According to harmonic transition-state theory on RPBE//rev-vdW-DF2, cleavage of hydrogen from surface-bound CH₃CH₂NCH₂, with CH₂CH₂NCH₂ and H both staying adsorbed, on Ni₂Al₃(101̄1) terminated by aluminum has a lg(k_fwd/s⁻¹) at 200 °C of -6.3, a lg(k_fwd/s⁻¹) at 300 °C of -3.0, a lg(k_fwd/s⁻¹) at 400 °C of -0.8, a log10 of the reverse rate coefficient in s⁻¹ per surface site at 300 °C, for unit coverages of the reacting species of -0.8 and a log10 of the probability of reaction per surface impingement from the gas at 300 °C of -6.7.